Calculated properties

r2SCAN meta-GGA predicts that Al₃GaPSb₃ in #160 has a density of 4.226 g/cm³, a mean distance to the nearest neighbour of 2.518 Å, a lattice constant a of 8.473 Å, a lattice constant c of 10.37 Å, a mean distance from Ga to its 4 nearest neighbours of 2.595 Å and a mean distance from Al to its 4 nearest neighbours of 2.597 Å.
r2SCAN meta-GGA gives AsGa (biaxially strained by +1% in the (110) plane) a density of 5.199 g/cm³, a mean distance to the nearest neighbour of 2.460 Å, a shortest distance from Ga to its first shell of neighbours of 2.460 Å, a longest distance from Ga to its first shell of neighbours of 2.473 Å and a strain normal to the (110) plane of -0.486 %. Measurements on unstrained AsGa (cubic, F-43m) find a density of 5.318 g/cm³ (300 K).